Calculated properties

r2SCAN run on Na2Zr(O2)3 (space group P31m) finished: net magnetization = 0.0 μB per atom
HSE06+D3 run on Hg2BrF3 (space group Cm) finished: average volume per atom = 19 Å^3/atom